* Sr₄Ti₃O₁₀ in the Ruddlesden-Popper structure, (001) film at -1% biaxial strain, space group Cmce: r²SCAN+rVV10 (remark: not checked against measurements) effective coordination number of Ti 6, largest displacement of Ti from its ideal site 0.05 Å, largest displacement of O from its ideal site 0.18 Å
* perovskite-type BaTiO₃ co-doped on the Ti sublattice with 1 Sc and 1 Ta per 8 formula units, stress-free Cm structure, most stable atomic arrangement found: r²SCAN+rVV10 (remark: not checked against measurements) effective coordination number of Ti 5, largest displacement of Ti from its ideal site 0.19 Å, mean bond length of Ta 1.992 Å, shortest bond of Ta 1.952 Å, effective coordination number of Ta 6, largest displacement of Ta from its ideal site 0.05 Å
* rutile TiO2 with 2 Al for Ti and 1 O vacancy in 8 formula units, lowest arrangement found, (001) film at -1% biaxial strain, space group Cm: r²SCAN+rVV10 (remark: not checked against measurements) effective coordination number of Ti 5.4, largest displacement of Ti from its ideal site 0.43 Å, largest displacement of O from its ideal site 0.28 Å
* Ti-doped monoclinic HfO₂ (P21/c) with 12.5% of cation sites substituted, εxx = εyy = +2% referred to the polar phase's (001) plane, this phase's own lowest-energy orientation, one SQS realization, Hf₂₈Ti₄O₆₄: r²SCAN+rVV10 effective coordination number of Ti 5.8, mean bond length of Ti 2.008 Å, effective coordination number of Hf 6.7, mean bond length of Hf 2.119 Å, effective coordination number of O 3.4, mean bond length of O 2.106 Å
* rutile TiO2 with 1 Al for Ti and 1 interstitial H in 8 formula units, lowest arrangement found, (110) film clamped to the lattice of MoO2, space group P1: r²SCAN+rVV10 (remark: not checked against measurements) effective coordination number of Ti 5.3, largest displacement of Ti from its ideal site 0.27 Å, largest displacement of O from its ideal site 0.19 Å, mean bond length of H 0.975 Å, shortest bond of H 0.975 Å, effective coordination number of H 1
* tetragonal P42/nmc phase of Hf₀.₅Zr₀.₅O₂ with Y (6.25% of cation sites) and Ti (3.12% of cation sites), charge-balanced by vacancies on 1.56% of the O sublattice, no applied stress, one SQS realization with cell contents Zr₁₅Hf₁₄Y₂TiO₆₃: r²SCAN+rVV10 effective coordination number of Ti 4.2, mean bond length of Ti 1.883 Å, effective coordination number of O 3.3, mean bond length of O 2.145 Å
* (111)-oriented SrTiO₃/SrZrO₃ perovskite superlattice, period: 1 + 3 cation planes, stress: zero, space group: P21/c: r²SCAN+rVV10 (remark: not checked against measurements) effective coordination number of Ti 6, largest displacement of Ti from its ideal site 0.00 Å, mean bond length of Zr 2.088 Å, shortest bond of Zr 2.070 Å, effective coordination number of Zr 6, largest displacement of Zr from its ideal site 0.03 Å
* Ti-substituted ZrO₂ with the tetragonal P42/nmc structure and an Ti cation fraction of 3.12%, no applied stress, one SQS realization with cell contents Zr₃₁TiO₆₄: r²SCAN+rVV10 effective coordination number of Ti 4.1, mean bond length of Ti 1.881 Å, effective coordination number of Zr 6.7, mean bond length of Zr 2.153 Å, effective coordination number of O 3.2, mean bond length of O 2.142 Å
* rutile-type TiO₂ with 2 substitutional Al on the Ti sublattice and 1 vacancy on the O sublattice per 16-formula-unit cell, lowest-energy config. found, (101) film, ε_biaxial = +2%, SG P1: r²SCAN+rVV10 (remark: not checked against measurements; the rutile cell can't hold a distortion that may lower it; for one orientation of the dopants) effective coordination number of Ti 5.4, largest displacement of Ti from its ideal site 0.39 Å, largest displacement of O from its ideal site 0.16 Å
* polar o-Hf₀.₅Zr₀.₅O₂ with 6.25% of the cations replaced by Ti, (001) epitaxial film, -2% biaxial strain, alloy modeled by one Hf₁₅Zr₁₅Ti₂O₆₄ SQS: r²SCAN+rVV10 effective coordination number of Ti 6.3, mean bond length of Ti 2.019 Å, effective coordination number of Hf 6.8, mean bond length of Hf 2.115 Å, effective coordination number of Zr 6.8, mean bond length of Zr 2.127 Å
* polar orthorhombic (Pca21) HfO2 with Ti on 6.25% of the cation sites, (001) film at 0% biaxial strain, one quasi-random Hf30Ti2O64 cell: r²SCAN+rVV10 effective coordination number of Ti 6.0, mean bond length of Ti 2.021 Å, effective coordination number of Hf 6.8, mean bond length of Hf 2.129 Å, effective coordination number of O 3.4, mean bond length of O 2.120 Å
* rutile-type TiO₂ with 2 substitutional Ga on the Ti sublattice and 1 vacancy on the O sublattice per 8-formula-unit cell, most stable candidate in the search, -2% biaxially strained (001) layer with monoclinic Cm symmetry: r²SCAN+rVV10 (remark: not checked against measurements) effective coordination number of Ti 5.7, largest displacement of Ti from its ideal site 0.31 Å, largest displacement of O from its ideal site 0.24 Å
* polar o-ZrO₂ with 6.25% of the cations replaced by Ti, εxx = εyy = +3% referred to the polar phase's (111) plane, this phase's own lowest-energy orientation, one SQS realization, Zr₃₀Ti₂O₆₄: r²SCAN+rVV10 (remark: the best-oriented polar phase is strongly distorted) effective coordination number of Ti 5.4, mean bond length of Ti 1.970 Å, effective coordination number of Zr 6.3, mean bond length of Zr 2.140 Å, effective coordination number of O 3.1, mean bond length of O 2.128 Å
* (Be + Ta)-doped rutile TiO₂ (8-f.u. cell, Ti sites substituted with 1 Be and 2 Ta), stress-free Cm structure, most stable atomic arrangement found: r²SCAN+rVV10 (remark: not checked against measurements; the rutile cell is partly reconstructed) effective coordination number of Ti 5.6, largest displacement of Ti from its ideal site 0.16 Å, mean bond length of Be 1.635 Å, shortest bond of Be 1.584 Å, effective coordination number of Be 3.8, largest displacement of Be from its ideal site 1.57 Å
* rutile TiO₂ codoped with 1 Al_Ti and 1 F_O per 8 f.u., film orientation: (101), in-plane lattice: clamped to IrO₂, space group: P1, configuration: lowest in energy found: r²SCAN+rVV10 (remark: not checked against measurements; for one orientation of the dopants) effective coordination number of Ti 5.7, largest displacement of Ti from its ideal site 0.21 Å, largest displacement of O from its ideal site 0.09 Å, largest displacement of F from its ideal site 0.11 Å
* Ti-substituted ZrO₂ with the tetragonal P42/nmc structure and an Ti cation fraction of 12.5%, εxx = εyy = -2% referred to the polar phase's (111) plane, this phase's own lowest-energy orientation, one SQS realization, Zr₂₈Ti₄O₆₄: r²SCAN+rVV10 (remark: the tetragonal cell is distorted, and is tetragonal only on average) effective coordination number of Ti 4.8, mean bond length of Ti 1.915 Å, effective coordination number of Zr 6.5, mean bond length of Zr 2.138 Å, effective coordination number of O 3.1, mean bond length of O 2.105 Å